DFT results

| Formula | Symmetry | Case | Functional | Remark | Result |
|---|---|---|---|---|---|
| loss of one F atom from adsorbed MoF4 to the Mo(110) surface, leaving MoF3* and F* | - | - | r2SCAN+rVV10//rev-vdW-DF2 | the same calculation in rev-vdW-DF2 missed its lab check | intrinsic activation energy of the surface step, from the adsorbed reactant 0.53 eV |
| free-standing (111) slab of nonpolar orthorhombic (Pbcn) Hf0.5Zr0.5O2 with 3 cation layers | - | clean slab, Hf and Zr on alternating planes, indexed to a 4.9 × 5.7 × 5.2 Å bulk cell | r2SCAN+rVV10 | the same calculation in HSE06 missed its lab check; it may have no barrier to the lower form; only metastable; the k-mesh can miss a band edge | bulk-referenced IP of the surface with the higher vacuum energy 7.77 eV; ionisation energy I from bulk Ev at the face with lower E_vac 7.67 eV |
| a-InGaZnO4 at a low density of 4.75 g/cm³ | - | In atom (bonded to 5 O; 2.62 Å from the defect) at interstitial H (charge +1; as a hydroxyl; nearest metals Ga at 2.4 Å, In at 2.6 Å, Zn at 2.8 Å, Ga at 3.2 Å and Zn at 3.3 Å) | r²SCAN | not checked against measurements; a learned potential made the glass; without the cell's charged background, about 0.2 eV higher per unit of positive charge; with the core hole its sign may differ | ΔEB(In 1s, initial state) with respect to the pristine-film In average -0.23 eV; initial-state ΔBE(In 1s) vs. the same atom without the defect 0.48 eV |
| gas-phase dissociative electron attachment e⁻ + In(NMe3) → In⁻ + NMe3 | - | - | CCSD(T)//ωB97X-D3(BJ) | not checked against measurements; an atom's spin-orbit lowering may be too small | thermochemical threshold Eth(0 K) 0.09 eV |
| rutile MgF2 | P42/mnm | As on Mg's site | r2SCAN with HSE06 band edges | such peaks were too low in GaN | luminescence band maximum for radiative capture of a hole by the defect with charge 0 3.86 eV |
| thermal ALD of TaSi2 on Si-terminated TaSi2(10-12) from TaBr5, then SiH2Cl2 | - | doses: 10 Pa for 2 s then 100 Pa for 10 s, with 5 s purges | a mean-field microkinetic model on optB88-vdW//rev-vdW-DF2 (worse than guessing on published processes) | this model missed its lab check; some by-products' volatility is assumed; no growth of TaSi2; that may be false, as this functional puts deposition too far uphill | net growth per cycle of silicon at a deposition temperature of 100 °C 0.00 atoms/nm²; net growth per cycle of tantalum at a deposition temperature of 100 °C 0.00 atoms/nm²; net growth per cycle of silicon at a deposition temperature of 300 °C 0.28 atoms/nm²; net growth per cycle of tantalum at a deposition temperature of 300 °C 0.14 atoms/nm² |
| (110)_bcc//(111)_fcc Nb/Ir interphase boundary | - | bottom layer named first, 5:6 surface-cell coincidence, residual strain ≤ 0.6%, close-packed rows at 19° to those of the preceding crystal | PBEsol + Landauer transport | the same calculation in r2SCAN missed its lab check; an idealized interface | areal resistance 0.741 fΩ m²; mean reflection coefficient for electrons arriving from the bottom Nb layer 57.9 %; average reflection probability R for electrons incident from the upper Ir side 58.8 %; areal Landauer conductance 0.7878 ×10¹⁵ S/m² |
| pyrrole adsorbed on TiN(111), with a full layer of O in the places of the next N | - | molecularly adsorbed at 1.08 per nm² | r2SCAN+rVV10 | an idealized termination; a bond of the surface opens | sum of the net atomic Bader charges over the adsorbate 0.19 e; work function shift upon adsorption -2.16 eV |
| Ga-doped wurtzite Al0.75Sc0.25N with Ga on 16.7% of cation sites | - | (0001) film, 0% biaxial strain, one Al28Sc12Ga8N48 SQS, lowest-barrier unconstrained switching path found, 48 f.u. | r2SCAN+rVV10 | - | saddle-point volume per cation site 23.12 Å³; (c/a)_TS 1.588; calculated bandgap (at the transition state) 3.42 eV |
| HF attack on a Si(OH)3-OSiH3 cluster representing SiO2 with Si–O bond rupture in aqueous medium | - | associative pathway, 4 additional explicit waters, etchant concentration 1 mol/L | PBE0-D3(BJ)/SMD//B3LYP-D4 | this method missed its lab check; the change with temperature is unreliable | lg(k/s⁻¹) per bond from Eyring theory at 80 °C and c(etchant) = 1 mol/L 2.6 |
| amorphous multicomponent oxide with In, Ga and Zn cations in a mole ratio of 1:2:1 | - | In atom (neighbours O at 2.10, 2.11, 2.12, 2.16 and 2.21 Å; nearest metal Zn at 2.92 Å; 2.45 Å from the defect) at an O vacancy (charge +1; the missing O was bonded to 1 In, 2 Ga and 1 Zn; nearest metals Ga at 1.8 Å, Zn at 2.3 Å, Ga at 2.4 Å, In at 2.5 Å and Ga at 3.6 Å) | r²SCAN | a learned potential made the glass; this form is never the stable one in HSE06 | s contribution to the local spin moment in the PAW sphere 0.003 electrons; spin-up minus spin-down p occupancy of the atom's PAW sphere 0.002 electrons; net spin of d character in the atom's projector augmented-wave sphere 0.003 electrons |
| otherwise H-terminated Si(001)-(2×1) with rebonded SB steps | - | reaction SiH3Cl(g) → SiH3* + Cl* (dissociative adsorption) at the two atoms of the upper terrace's last dimer (bare Si and bare Si), periodic surface cell, 4.73 nm² | transition-state theory on HSE06-D3(BJ)//r2SCAN+rVV10 with a ωB97M-V cluster correction | r2SCAN+rVV10 missed its lab check on barriers | log10[k(800 °C)/s⁻¹], starting from the adsorbed state 10.7; log10[k(1000 °C)/s⁻¹], starting from the adsorbed state 10.8 |
| aqueous oxidation of the Ge-Ge bond of Ge(SiH3)2(OH)-GeH3 (a cluster model of SiGe) by peracetic acid | - | extra explicit H2O: 3, etchant: 1 mol/L, mechanism: one-step oxidation | LC-ωPBE-D3(BJ)/SMD//B3LYP-D4 | this method missed its lab check; B3LYP-D4 and ωB97M-V disagree, so the saddle may be misplaced; ωB97M-V's barriers for Ge and SiGe are far above those from measured etch rates | effective activation Gibbs energy at 25 °C (maximum rise above the lowest preceding minimum, reactants included) 158.4 kJ mol⁻¹; lg(k/s⁻¹) per bond from Eyring theory at 25 °C and c(etchant) = 1 mol/L -14.9 |
| cubic Sc2O3 | Ia-3 | Al on Sc's site, in its lowest form at each charge | HSE | the supercell may bias an open shell's anisotropy; not checked against measurements | algebraically smallest eigenvalue of Pij, the elastic dipole tensor, in the -1 charge state with EF at the valence-band edge (positive if the crystal expands) -7.6 eV; middle of the three eigenvalues of the elastic dipole P, charge state q = -1, Fermi level pinned at the VBM, P > 0 for expansion -6.1 eV; largest elastic dipole eigenvalue at charge -1, Fermi energy at the valence-band maximum (positive if the lattice expands) -4.5 eV |
| S migration along the Σ9 (221)[1-10] symmetrical tilt grain boundary in fcc Ag | - | - | RPBE | the same calculation in r2SCAN missed its lab check | segregation energy, E_seg, with respect to the most stable bulk site in Ag (negative for attraction) -0.35 eV |
| AlN(0001), with three F for every four top Al atoms | - | etch step *AlF2 + HCl(g) → *AlF2-Cl + H (on 1 N) (HCl splitting its H-Cl bond), 1.00 nm² cell | r2SCAN+rVV10 | other bonds change too; the polar slab has an unscreened field; the product isn't quite the equation's | ZPVE correction to ΔE_rxn (product relative to separated reactants) 0.17 eV |